{"compound": "TaSe2 (tantalum diselenide)", "space_group": "No. 194", "method": "vdW-DF-cx", "E_f [eV/atom]": -0.82}
{"compound": "CuNi2Y6", "space_group": "No. 71", "method": "r2SCAN+rVV10", "E_f [eV/atom]": -0.19}
{"compound": "AlCdSbTe", "space_group": "No. 160", "method": "r2SCAN+rVV10", "E_f [eV/atom]": -0.36}
{"compound": "AgIr3La6", "space_group": "No. 11", "method": "r2SCAN+rVV10", "E_f [eV/atom]": -0.60}
{"compound": "HgAgBa", "space_group": "No. 187", "method": "r2SCAN", "E_f [eV/atom]": -0.44}
{"compound": "NaAl(SO4)2 (sodium aluminum sulfate)", "space_group": "No. 12", "method": "r2SCAN+rVV10", "E_f [eV/atom]": -2.06}
{"compound": "Sn3Rh7", "space_group": "No. 12", "method": "r2SCAN", "E_f [eV/atom]": -0.30}
{"compound": "NiLaSrO4", "space_group": "No. 107", "method": "r2SCAN", "E_f [eV/atom]": -2.65}
{"compound": "Pb2MgTeO6", "space_group": "Fm-3m", "method": "r2SCAN+rVV10", "E_f [eV/atom]": -1.70}
{"compound": "Al5RhSc", "space_group": "No. 123", "method": "MS2", "E_f [eV/atom]": -0.60}
{"compound": "Rh2As", "space_group": "No. 62", "method": "PBEsol", "E_f [eV/atom]": -0.40}
{"compound": "CrTaO4 (chromium tantalate)", "space_group": "No. 65", "method": "HSE06", "E_f [eV/atom]": -2.69}